First-principles data

| compound | symmetry | system | method | remark | result |
|---|---|---|---|---|---|
| Ta$_{4}$Pd$_{5}$Pt | Cmmm | - | DFT (r2SCAN) | - | lowest zone-center optical phonon frequency (negative if imaginary) 78.18 1/cm |
| SnGeSi$_{6}$ | P-42m | biaxial ε$_{∥}$ = -1.2%, (001) plane | GFN1-xTB (tight binding) | - | lowest zone-center optical phonon frequency (negative if imaginary) 57.61 1/cm |
| Mg2SSe | R-3m | +1% biaxial strain in the (0001) plane | DFT-PBEsol | - | lowest zone-center optical phonon frequency (negative if imaginary) 131.8 1/cm; direction-averaged lattice contribution to the thermal conductivity at 300 K 4.900 W/(m K); lattice thermal conductivity perpendicular to the c axis at 300 K 4.767 W/(m K); κ$_{L}$ along the c axis at 300 K 5.165 W/(m K); direction-averaged lattice contribution to the thermal conductivity at 300 K with every element isotopically pure 5.023 W/(m K) |
| FeIr$_{2}$Rh | I-4m2 | pressurized to 4 GPa | DFT (r2SCAN) | - | lowest zone-center optical phonon frequency (negative if imaginary) 136.3 1/cm |
| Pb$_{3}$Sn$_{2}$SeTe$_{4}$ | I4mm | pressurized to 6 GPa | PET-OMat-S (machine-learned potential) | - | lowest zone-center optical phonon frequency (negative if imaginary) 14.57 1/cm |
| In$_{2}$Ga$_{4}$PSb$_{5}$ | P3m1 | - | DFT-PBEsol | - | lowest zone-center optical phonon frequency (negative if imaginary) 25.35 1/cm |
| Co$_{2}$N | Pnnm | biaxial ε$_{∥}$ = +2.4%, (001) plane | rev-vdW-DF2 | doubtful: the result may have an error that comes from the set-up or the analysis | lowest zone-center optical phonon frequency (negative if imaginary) -37.81 1/cm |
| WMnFeAl | F-43m | - | SevenNet-0 (machine-learned potential) | - | lowest zone-center optical phonon frequency (negative if imaginary) 139.1 1/cm |
| YCu2Zn3 | P6/mmm | - | DFT-PBEsol | - | lowest zone-center optical phonon frequency (negative if imaginary) 81.95 1/cm; e-ph resistivity at 300 K (I ∥ ab) 16.14 micro-ohm cm; phonon-limited resistivity along the c axis at 300 K 11.84 micro-ohm cm; electron-phonon interaction constant lambda 0.391; mean free path of electrons at 300 K 7.920 nm |
| Ta2Pd | P4/nmm | - | DFT-PBEsol | - | lowest zone-center optical phonon frequency (negative if imaginary) 82.33 1/cm |
| Ti$_{3}$Pd$_{2}$Zn | P4mm | - | MACE-MPA-0 (machine-learned potential) | doubtful: it relaxed to a cell whose proportions differ from the given one's by over 8% | lowest zone-center optical phonon frequency (negative if imaginary) 83.77 1/cm |
| W3MoS5Se3 | P3m1 | +1.6% uniaxial strain along [11-20] | r2SCAN+D3(BJ) | - | lowest zone-center optical phonon frequency (negative if imaginary) 16.19 1/cm |
| Sr$_{4}$GeS$_{5}$ | I4 | pressurized to 4 GPa | DFT-PBEsol | - | lowest zone-center optical phonon frequency (negative if imaginary) 73.57 1/cm |
| CdZn$_{3}$Hg$_{2}$S$_{5}$Se | Cm | biaxial ε$_{∥}$ = +1.2%, (001) plane | Stillinger-Weber (force field) | - | lowest zone-center optical phonon frequency (negative if imaginary) 53.67 1/cm |
| CoMoN$_{2}$ | P6$_{3}$/mmc | - | optPBE-vdW | - | lowest zone-center optical phonon frequency (negative if imaginary) 64.67 1/cm |
| Zn8Se3Te5 | P3m1 | - | Stillinger-Weber (force field) | - | lowest zone-center optical phonon frequency (negative if imaginary) 25.32 1/cm |
| Y2TiInN | P4/mmm | - | SevenNet-0 (machine-learned potential) | - | lowest zone-center optical phonon frequency (negative if imaginary) 66.12 1/cm |
| La2Pd2PBiO2 | P4mm | at 2.5 GPa | DFT-PBEsol | - | lowest zone-center optical phonon frequency (negative if imaginary) 50.15 1/cm |
| CuIn$_{4}$ | Pm-3m | - | PET-OMat-S (machine-learned potential) | - | lowest zone-center optical phonon frequency (negative if imaginary) 11.59 1/cm |
| CsRb$_{2}$BiF$_{6}$ | R3 | biaxial ε$_{∥}$ = -1%, (0001) plane | DFT-PBEsol | - | lowest zone-center optical phonon frequency (negative if imaginary) 60.39 1/cm; one-third of the trace of the high-frequency dielectric tensor 2.276; directionally averaged long-wavelength refractive index 1.509; Δn (n$_{e}$ − n$_{o}$) -0.013 |
| BaPdCuGa | R3m | - | HSE12s | - | lowest zone-center optical phonon frequency (negative if imaginary) 44.39 1/cm |
| HfCuSn | P-6m2 | - | DFT-PBEsol | - | lowest zone-center optical phonon frequency (negative if imaginary) 75.56 1/cm |
| CuBi$_{2}$VO$_{6}$ | C2/m | at the lattice parameters of CuBi$_{2}$MnO$_{6}$ | PET-OMat-S (machine-learned potential) | - | lowest zone-center optical phonon frequency (negative if imaginary) -46.39 1/cm |
| K$_{4}$Se$_{3}$S | P3m1 | - | DFT (r2SCAN) | - | lowest zone-center optical phonon frequency (negative if imaginary) 44.47 1/cm |